Computed values

We ran r2SCAN on the (100) surface of Hg4ZnSe2Te3 in Imm2 (4.4 Å film) and found that its electron affinity (EA) is 4.0 eV.

When Al3Cr in P63/mmc is calculated with TM, the DOS near EF (about ±0.2 eV) is 0.437 states/eV per atom, the spin polarization near EF is 7.02 % and the largest local spin magnetic moment μ_spin is 2.478 μ_B.

We ran r2SCAN on ScPd6Bi in P4/mmm and found that its DOS near EF (about ±0.4 eV) is 0.382 states/eV per atom.

We ran PBEsol on the (100) facet of Ni2TbSi2 in I4/mmm (5.9 Å film) and found that its DOS near EF (about ±0.2 eV) is 1.835 states/eV per atom, its spin polarization near EF is -70.11 % and its largest local spin magnetic moment μ_spin is 5.914 μ_B.

When InTl2RbBr4 in P2/m is calculated with r2SCAN, the cell parameter a is 8.241 Å, the unit-cell edge length b is 4.760 Å and the cell length c is 8.241 Å.

When a 2D slab of TaSe2H in R3m (1 layer) is calculated with r2SCAN+D3(BJ), the electron affinity (EA) is 3.6 eV.

When the (001) facet of NiPt2 in I4/mmm (16.5 Å film) is calculated with r2SCAN, the calculated Eg is 0.0 eV.

We ran HSE06 on a Sn atom occupying a Sb lattice site (SnSb) in InCa4Sb in P4/mmm (1 in 4) and found that its DOS near EF (about ±0.4 eV) is 0.358 states/eV per atom.

When a Ge atom occupying an O lattice site (GeO) (site 1 of 2) in ZnTa2O6 (zinc tantalate) in P42/mnm (1 in 24) is calculated with PBEsol, the substitution energy is 8.0 eV.

We ran PBEsol on PdRuP in F-43m and found that its elastic constant C44 is 60.41 GPa, its Hill-averaged Poisson ratio is 0.325, its polycrystalline longitudinal sound velocity is 6.207 km/s, its aggregate shear-wave velocity VS is 3.159 km/s and its θD from the mean sound velocity is 436.3 K.

We ran PET-OMat-S (machine-learned potential) on the (10-10) facet of Bi2BaLi4 in R-3m (5.6 Å film) (remark: doubtful: the cells may differ in a second way, such as a distortion that only some of them made, so their differences needn't come from the stated change) and found that its surface energy is 0.5 J m⁻².

When the (001) facet of LaSbO4 (lanthanum orthoantimonate) in C2/c (6.1 Å film) is calculated with PBEsol, the electron affinity (EA) is 3.6 eV.

We ran optPBE-vdW on Bi2PtSr6 in P-62m and found that its DOS near EF (about ±0.2 eV) is 0.743 states/eV per atom.

We ran LDA on the (10-11) facet of AgAsO3 in R-3 (12.4 Å film) and found that its electron affinity (EA) is 5.9 eV.

When a Mn atom occupying a Mg lattice site (MnMg) in MgCN2 (magnesium cyanamide) in R-3m (1 in 8) is calculated with r2SCAN+rVV10, the substitution energy is 1.8 eV.

We ran DD-RSH-CAM on a neutral Mo vacancy (VMo) (site 4 of 4) in Mo2S3Te in Pmm2 (24-atom cell) (remark: doubtful) and found that its net μ_spin per cell is 2 μ_B.

We ran HSE06 on the (11-20) surface of MnRhAs in P63mc (6.0 Å film) (remark: doubtful: it includes the strain energy of another functional's geometry) and found that its surface energy is 1.2 J m⁻².

We ran HSE06 on Mg2B in P-3m1 (remark: doubtful: it includes the strain energy of another functional's geometry) and found that its formation energy per atom is 0.0 eV per atom.

We ran HSE06 on W4MoSi10 in C2/m (remark: doubtful: it includes the strain energy of another functional's geometry) and found that its formation energy per atom is -0.4 eV per atom.

We ran HSE06 on the (100) surface of NbW2 in Cmmm (9.5 Å film) (remark: doubtful: it includes the strain energy of another functional's geometry) and found that its surface energy is 3.9 J m⁻².

When a Si atom occupying a C lattice site (SiC) (site 2 of 4) in Ti2Hf5C7 in C2/m (1 in 21) is calculated with SG4 (remark: doubtful: it includes the strain energy of another functional's geometry), the substitution energy is 3.1 eV.

When the (010) facet of ZnCd2SeTe2 in Cmc21 (7.6 Å film) is calculated with sX-LDA, the calculated Eg^dir is 2.001 eV.

We ran r2SCAN+D3(BJ) on a vanadium atom occupying a Hf lattice site in TiZrHf2Se8 in P2/m (1 in 6) and found that its substitution energy is 2.6 eV.

We ran r2SCAN on Hf3CP in Cmcm and found that its DOS near EF (about ±0.4 eV) is 0.343 states/eV per atom.